Within HSE06, Ca<sub>2</sub>Ag<sub>2</sub>CoO<sub>2</sub>S<sub>2</sub> (#139) (remark: doubtful) is found to have a largest on-site spin moment of 2.619 μB.

Within r²SCAN, Y<sub>2</sub>Sc<sub>4</sub>InN<sub>7</sub> (#166) is found to have a lattice parameter a of 3.290 Å and a c lattice constant of 55.88 Å.

the (001) Au<sub>3</sub>Ag<sub>2</sub>In<sub>2</sub> surface (#12) (13.2 Å film) was studied in LDA, where its work function equals 4.19 eV.

the (10-10) Sc<sub>3</sub>Pd<sub>2</sub>Zn<sub>3</sub> surface (#189) (17.9 Å film) was studied in MACE-MPA-0 (machine-learned potential), where its surface energy σ equals 1.30 J m⁻².

Within r²SCAN, HfGeO<sub>4</sub> (#141) is found to have an effective mass of electrons of 0.47 mₑ.

TiVNi<sub>2</sub>Si<sub>2</sub>Ge<sub>2</sub> (#69) was studied in r²SCAN, where its heat of formation equals -0.26 eV per atom.

Within HSE06, the (110) Ge<sub>2</sub>Si surface (#36) (11.8 Å film, hydrogen-capped) is found to have a conduction band minimum below the vacuum level of 3.18 eV.

The (100) surface of TaRh2Al (I4/mmm) (6.1 Å film) was studied in PBEsol, where its surface energy σ equals 2.57 J m⁻².